gaseous NbFCl3, name: trichlorofluoroniobium | ωB97X-D3(BJ) | zero-point energy: 0.158 eV | lowest harmonic wavenumber: 72 cm-1 | highest harmonic wavenumber: 704 cm-1
gaseous SbHBr2⁺, doublet, rearranged, cation of: dibromohydridoantimony | ωB97X-D3(BJ) | zero-point energy: 0.232 eV
gaseous Ir(thd)⁻, doublet, anion of: (2,2,6,6-tetramethyl-3,5-heptanedionato)iridium | ωB97X-D3(BJ) (remark: a ground state's spin is unsure) | zero-point energy: 7.670 eV
gaseous NbCl5(AsH3), name: (arsine)pentachloroniobium | ωB97X-D3(BJ) | zero-point energy: 0.880 eV
gaseous ScI2(OH)⁻, doublet, anion of: hydroxodiiodoscandium | ωB97X-D3(BJ) | zero-point energy: 0.351 eV | lowest harmonic wavenumber: 42 cm-1 | highest harmonic wavenumber: 4036 cm-1
gaseous SiEtF2⁻, singlet, anion of: ethyldifluorosilicon | ωB97X-D3(BJ) | zero-point energy: 1.894 eV
gaseous SiMe2Br2⁺, doublet, cation of: dibromodimethylsilane | ωB97X-D3(BJ) | zero-point energy: 2.088 eV
gaseous TaF5(PH3)⁻, doublet, anion of: pentafluoro(phosphine)tantalum | ωB97X-D3(BJ) | zero-point energy: 0.988 eV
gaseous Ru(allyl)Br(CO), name: (allyl)bromo(carbonyl)ruthenium | ωB97X-D3(BJ) | zero-point energy: 2.222 eV
gaseous Ru(CO)3(PMe3)⁺, doublet, cation of: tricarbonyl(trimethylphosphine)ruthenium | ωB97X-D3(BJ) | zero-point energy: 3.846 eV
gaseous Si(NH2)(NMe2)2⁻, singlet, anion of: amidobis(dimethylamido)silicon | ωB97X-D3(BJ) | zero-point energy: 5.158 eV
gaseous BiCl⁺, doublet, cation of: bismuth monochloride | ωB97X-D3(BJ) | zero-point energy: 0.026 eV | harmonic wavenumber: 426 cm-1